Compound; Space group; Case; Functional; Modulus of elasticity in shear [GPa]; Young's modulus of elasticity [GPa]; lab value
titanium(III) oxide (Ti2O3); P-4m2; -; PBE; 125; 321; Ti2O3 (α-Al2O3 type, R-3c): shear modulus 94.51 GPa (296 K, Hill average of single-crystal constants, ultrasonic pulse)
La2Pt; I4/mcm; no spin; r2SCAN; 12.5; 35.1; -
NbTa2N3; P-62m; -; r2SCAN; 193; 483; -
Pd4Tb3Ge4; Immm; -; PBE; 57.3; 147; -
MgBa2O3; Immm; -; r2SCAN; 39; 102; -
Al2YGe2; P-3m1; -; r2SCAN; 41; 104; -
Co2MnNb; Fm-3m; -; r2SCAN; 94.1; 242; -
Ir2Pb3Te3; R-3; -; r2SCAN+rVV10; 46; 117; -
GaAsO3; P-1; -; r2SCAN+rVV10; 17; 41; -
In4Ni2Sc3; P-6; -; r2SCAN; 56; 141; -
ZrOTe; P2_13; -; r2SCAN+rVV10; 44; 117; -
MgPdTe; F-43m; -; r2SCAN; 24; 66; -
TiBaN2; P4/nmm; -; r2SCAN+rVV10; 50; 131; -
AuBiBaTe3; Cmcm; -; r2SCAN+rVV10; 20; 52; -
AlVB3; Cmcm; -; r2SCAN; 155; 381; -
EuKO2; R-3m; -; r2SCAN; 45.5; 115; -
Sc2Ba2O5; P4/nmm; -; r2SCAN; 46.8; 119; -
BeCuLi; P4/nmm; -; r2SCAN; 23; 60; -
ScPdGa4; Cmcm; -; r2SCAN; 37.8; 101; -
Cu3Pt2Pd4Mg3; P-4m2; no spin; r2SCAN; 45; 122; -
CeRuRh2B; P4/mmm; -; r2SCAN; 66.5; 180; -
CaNiF6; R-3; -; r2SCAN; 22; 58; -
BiAgK; P-6m2; -; r2SCAN; 18; 45; -
delafossite platinum cobaltate; -; -; r2SCAN; 118; 308; -